Computed values

Compound	Symmetry	Theory	a [Å]	Lattice constant c [Å]	experiment
NiCO3	No. 167	DFT (PBE)	4.636	14.87	a = 4.598, c = 14.723 Å (calcite type, 299 K, X-ray diffraction)